## spinel CoFe2O4 (space group Fd-3m)
r²SCAN+U with the gap of HSE06, with independent particles results
optical constant k of the film at 248 nm: 1.22
film RI at 248 nm: 2.65

## Ba3Sc2O7 (space group I4/mmm)
r²SCAN, with independent particles results
optical constant k of the film at 248 nm: 0.03
film RI at 248 nm: 2.25

## LaNiCd (space group Cmcm)
r²SCAN, with independent particles results
optical constant k of the film at 248 nm: 2.22
film RI at 248 nm: 1.05

## Ca8Fe5Al3O20 (space group P1)
r²SCAN+U with the gap of HSE06, with independent particles results
optical constant k of the film at 248 nm: 0.56
film RI at 248 nm: 2.31